Computed values

Task: estimate the r²SCAN+rVV10 result for a Sn-for-Si substitution in CuSiO3 (Pmma) (12.5% Sn substitution) (remark: not the ground state).
Answer: total magnetic moment per cell 8 μB and largest on-site spin moment 0.721 μB

Task: estimate the PBE0 result for a Ti-for-Sc substitution in Sc2S2Se (Immm) (1 in every 18 substituted).
Answer: total magnetic moment per cell 1 μB and largest on-site spin moment 0.866 μB

Q: What does r²SCAN give for a Ga-for-Si substitution (site 1 of 2) in Y2Si2O7 (P21/m) (1 in every 8 substituted)?
A: The total magnetic moment per cell is 1 μB and the largest on-site spin moment is 0.146 μB.

Task: estimate the r²SCAN result for In substituting for Sr in Sr2CrTaO6 (I4/m) (1 in 8) (remark: not the ground state; doubtful).
Answer: total magnetic moment per cell 11 μB